First-principles data

HgGaF4 in #2 | rVV10 (remark: doubtful) | mean electron effective mass: 1.11 electron masses
Sn2Si3Ge3 in #8 | DFT (LDA) (remark: doubtful: the gap is so narrow that the bands may be inverted) | mean electron effective mass: 0.27 electron masses
Ba3Lu4O9 in #155 | r2SCAN+D3(BJ) | mean electron effective mass: 0.60 electron masses
YLuGa2Te6 in #8 | r2SCAN+D3(BJ)-ATM | mean electron effective mass: 0.28 electron masses
MgTiSe3 in #148 | MS-PBEl | mean electron effective mass: 1.10 electron masses
KLaSi2O6 in Fm-3m | PBEsol+U | mean electron effective mass: 0.33 electron masses
TaNbN2 in #25 | r2SCAN+SOC | mean electron effective mass: 0.47 electron masses
Ba3In4O9 in #146 | r2SCAN+D3(BJ)-ATM | mean electron effective mass: 0.28 electron masses
B2Al2NP3 in #5 | mBJ | mean electron effective mass: 0.33 electron masses
In3AlP3Sb in #160 | HISS | mean electron effective mass: 0.17 electron masses
CuGeNO in #26 | DFT-r2SCAN | mean electron effective mass: 0.52 electron masses
Y2Se3 in P21/m | DFT (LDA) (remark: doubtful) | mean electron effective mass: 0.47 electron masses
Ca3HgZn2Te6 in #156 | DFT-r2SCAN | mean electron effective mass: 0.14 electron masses
RbLiZn3O4 in Cm | DFT-r2SCAN | mean electron effective mass: 0.31 electron masses
Ga4TeS3H4 in #1 | r2SCAN+D3(BJ) | mean electron effective mass: 0.37 electron masses
InSeO3F in #11 | DFT (LDA) | mean electron effective mass: 0.63 electron masses
HgCd3S2Se2 in #25 | DFT-r2SCAN | mean electron effective mass: 0.08 electron masses
Na2Mg2Si2O7 in #162 | DFT-r2SCAN | mean electron effective mass: 0.44 electron masses
RaPbTeO6 in #149 | DFT-PBEsol | mean electron effective mass: 0.39 electron masses
TiSi3C4 in #156 | DFT-PBEsol | mean electron effective mass: 1.03 electron masses
MgGa2SnN4 in #121 | vdW-DF-cx | mean electron effective mass: 0.14 electron masses
HgZn3SeTe3 in #38 | DFT-r2SCAN | mean electron effective mass: 0.10 electron masses
RbLiWO4 in #82 | DFT-r2SCAN | mean electron effective mass: 0.68 electron masses
LiInGe2O6 in R3 | r2SCAN+rVV10 | mean electron effective mass: 0.28 electron masses